First-principles data

Task: estimate the r2SCAN meta-GGA result for Mn substituting for Al at the coincidence interface of RuAl(110) with O-terminated α-quartz SiO2(0001) (substituting for Al 0.5 Å from the interface plane, one solute atom per 1.26 nm², matched at 10:6 surface cells, rotated by 0°, SiO2 strained by 1.1% and -1%) (remark: not checked against measurements; an idealized interface, with no sites tried inside the SiO2; the partner has distorted; the host has moments that may be an artifact; the interface was relaxed in a higher electronic state).
Answer: segregation energy from a substitutional site in bulk RuAl (negative if bound) -0.25 eV

Q: What does RPBE give for Sn substituting for Ru at the Σ5 (310)[001] symmetric tilt grain boundary in RuAl with the CsCl structure (Γ = 1/0.84 atoms/nm²) (remark: not checked against measurements)?
A: The segregation energy from a substitutional site in bulk RuAl (negative if bound) (most stable site) is -0.94 eV.

Task: estimate the DFT (PBEsol) result for Co substituting for Al at the RuAl(110)/N-terminated TiN(111) coincidence interface (one solute per 1.64 nm² of interface, lattice-matched at 13:21 surface cells with a 11.3° twist, mismatch strain of 1.7% and -1.2% taken up by TiN) (remark: not checked against measurements; an idealized interface, with no sites tried inside the TiN).
Answer: segregation energy from a substitutional site in bulk RuAl (negative if bound) (most stable site) -0.17 eV